Computed values

Q: What does r2SCAN give for Mo₄Ag₇O₁₆ (R3̄m) (remark: the magnetic order is undecided)?
A: The maximum local magnetic moment is 0.09 μ_B, the saturation magnetization is 0.03 T, the spin polarization ratio at the Fermi energy (absolute value) is 67 % and the energy gain of the FM state over the most stable alternative spin configuration is 1 meV per magnetic atom.